When one oxygen atom incorporated on the molybdenum sublattice of Mo3Si at 0.6 Å below the silicon-terminated (110) face (O relaxes off the site) is calculated with BEEF-vdW on rescaled rev-vdW-DF2 geometries (remark: the same calculation in rev-vdW-DF2 missed its lab check on pure metals; metastable, as the impurity lies lower away from the site), the substitution energy of O for Mo (O referenced to gas-phase H2O minus H2, Mo to solid Mo) is 2.03 eV and the ΔE_seg (this site minus the equivalent site at 4.1 Å depth) is -0.97 eV.